DFT-PBEsol run on AlB3As4 in R3m, (11-20) surface, 5.2 Å film finished: electronic DOS in a window of about ±0.2 eV centered on the Fermi energy = 0.323 states/eV per atom
DFT (r2SCAN) run on Sn2InPd3 in #63, (1 0 0)-oriented surface, 12.2 Å film finished: electronic DOS in a window of about ±0.2 eV centered on the Fermi energy = 0.458 states/eV per atom
MS1 run on ScHfZn2 in P4/mmm, (110) surface, 9.2 Å film finished: electronic DOS in a window of about ±0.2 eV centered on the Fermi energy = 0.912 states/eV per atom
DFT-PBEsol run on Sc3HfSn2C2 in P3m1, (11-20) surface, 5.0 Å film finished: electronic DOS in a window of about ±0.2 eV centered on the Fermi energy = 0.682 states/eV per atom
SG4 run on AlTi2HfN in #63, (1 1 0)-oriented surface, 11.9 Å film finished: electronic DOS in a window of about ±0.2 eV centered on the Fermi energy = 0.838 states/eV per atom
r2SCAN+SOC run on ordered Ga0.4Al0.6 in #166, (10-11)-oriented surface, 5.0 Å film (remark: doubtful) finished: electronic DOS in a window of about ±0.2 eV centered on the Fermi energy = 0.337 states/eV per atom
hybrid DFT (HSE06) run on NbTaHf2Ge2 in #71, (1 0 0)-oriented surface, 5.7 Å film finished: electronic DOS in a window of about ±0.2 eV centered on the Fermi energy = 0.761 states/eV per atom
hybrid DFT (HSE06) run on GdP in #225 finished: electronic DOS in a window of about ±0.2 eV centered on the Fermi energy = 0.055 states/eV per atom, spin polarization P close to the Fermi level = 65.25 %, maximum atom-resolved spin moment = 6.882 Bohr magnetons
DFT (LDA) run on Ag6LaBa2, (10-10) film, about 7 Å thick ({11-20} on the underlying hexagonal axes), with Hg for the outermost Ag (remark: doubtful) finished: electronic DOS in a window of about ±0.2 eV centered on the Fermi energy = 0.909 states/eV per atom
WC run on BiSn2Ag in #11, (0 0 1)-oriented surface, 11.1 Å film finished: electronic DOS in a window of about ±0.2 eV centered on the Fermi energy = 0.437 states/eV per atom
HSEsol run on NiPtFe2 in #119, (1 0 0)-oriented surface, 7.3 Å film finished: electronic DOS in a window of about ±0.2 eV centered on the Fermi energy = 0.265 states/eV per atom, spin polarization P close to the Fermi level = -13.84 %, maximum atom-resolved spin moment = 3.391 Bohr magnetons
DFT-PBEsol run on AuYMg2 in #63, (1 1 0)-oriented surface, 12.1 Å film finished: electronic DOS in a window of about ±0.2 eV centered on the Fermi energy = 0.679 states/eV per atom
r2SCAN+SOC run on PdIrSi2 in #26 finished: electronic DOS in a window of about ±0.2 eV centered on the Fermi energy = 0.192 states/eV per atom
DFT (LDA) run on Ni3Fe in P63/mmc finished: electronic DOS in a window of about ±0.2 eV centered on the Fermi energy = 0.772 states/eV per atom, spin polarization P close to the Fermi level = -59.55 %, maximum atom-resolved spin moment = 2.962 Bohr magnetons [observed: Ni3Fe (Cu3Au type, Pm-3m): ordered moment 2.97 μB (for Fe, ordered, neutron diffraction)]
r2SCAN+SOC run on Sc2AsSe in R-3m, (11-20) surface, 3.8 Å film finished: electronic DOS in a window of about ±0.2 eV centered on the Fermi energy = 0.720 states/eV per atom
rMS-RPBEl run on Y3Sc2 in R-3m, (11-20) surface, 5.1 Å film finished: electronic DOS in a window of about ±0.2 eV centered on the Fermi energy = 2.418 states/eV per atom
BLYP run on Al3Ga2Zn2 in #12, (1 0 0)-oriented surface, 5.7 Å film (remark: doubtful) finished: electronic DOS in a window of about ±0.2 eV centered on the Fermi energy = 0.309 states/eV per atom
hybrid DFT (HSE06) run on TaSc6O12 in #148, (10-11)-oriented surface, 11.8 Å film finished: electronic DOS in a window of about ±0.2 eV centered on the Fermi energy = 0.270 states/eV per atom
DFT (LDA) run on Sn4Pd2Ir, (10-11) film, about 11 Å thick (on the ordered crystal's own axes), with Pb for the outermost Sn finished: electronic DOS in a window of about ±0.2 eV centered on the Fermi energy = 0.486 states/eV per atom
DFT (r2SCAN) run on Bi3SeS3 in #11, (0 1 0)-oriented surface, 3.8 Å film (remark: doubtful) finished: electronic DOS in a window of about ±0.2 eV centered on the Fermi energy = 0.308 states/eV per atom
DFT (r2SCAN) run on Al5Ag in #164, (10-10)-oriented surface, 5.0 Å film finished: electronic DOS in a window of about ±0.2 eV centered on the Fermi energy = 0.410 states/eV per atom
r2SCAN+rVV10 run on Pt2Fe in #189, (10-10)-oriented surface, 12.7 Å film finished: electronic DOS in a window of about ±0.2 eV centered on the Fermi energy = 0.647 states/eV per atom, spin polarization P close to the Fermi level = -54.46 %, maximum atom-resolved spin moment = 3.474 Bohr magnetons
DFT (LDA) run on MoTi in #59, (0 1 0)-oriented surface, 8.9 Å film finished: electronic DOS in a window of about ±0.2 eV centered on the Fermi energy = 1.191 states/eV per atom
DFT-PBEsol run on CoTi4Zr in #123 finished: electronic DOS in a window of about ±0.2 eV centered on the Fermi energy = 1.029 states/eV per atom, spin polarization P close to the Fermi level = -0.49 %, maximum atom-resolved spin moment = 0.354 Bohr magnetons
r2SCAN+D4 run on Cu2AgMg in #119, (1 0 0)-oriented surface, 7.7 Å film (remark: doubtful) finished: electronic DOS in a window of about ±0.2 eV centered on the Fermi energy = 0.299 states/eV per atom
DFT (LDA) run on Zn3Pd2PtZr3 in #189, (10-10)-oriented surface, 18.5 Å film finished: electronic DOS in a window of about ±0.2 eV centered on the Fermi energy = 0.787 states/eV per atom
hybrid DFT (HSE06) run on Sn5Pt2, (10-11) film, about 8 Å thick, with Ge for the outermost Sn (remark: doubtful) finished: electronic DOS in a window of about ±0.2 eV centered on the Fermi energy = 0.390 states/eV per atom
DFT (r2SCAN) run on MnFe2Ni2 in R-3m finished: electronic DOS in a window of about ±0.2 eV centered on the Fermi energy = 0.766 states/eV per atom, spin polarization P close to the Fermi level = -62.93 %, maximum atom-resolved spin moment = 3.710 Bohr magnetons
DFT-PBEsol run on Al4CoSc2Ge2 in #139, (1 0 0)-oriented surface, 4.0 Å film finished: electronic DOS in a window of about ±0.2 eV centered on the Fermi energy = 0.704 states/eV per atom
DFT-PBEsol run on InNi2Pu2 in #127, (1 0 0)-oriented surface, 3.5 Å film (remark: not the ground state) finished: electronic DOS in a window of about ±0.2 eV centered on the Fermi energy = 4.144 states/eV per atom, spin polarization P close to the Fermi level = 89.21 %, maximum atom-resolved spin moment = 4.846 Bohr magnetons
MS1 run on Y5SiSe4 in #87, (1 0 0)-oriented surface, 4.5 Å film finished: electronic DOS in a window of about ±0.2 eV centered on the Fermi energy = 0.438 states/eV per atom
DFT (r2SCAN) run on Cu2PdPt, (110) film, about 8 Å thick, with Ag for the outermost Cu finished: electronic DOS in a window of about ±0.2 eV centered on the Fermi energy = 0.963 states/eV per atom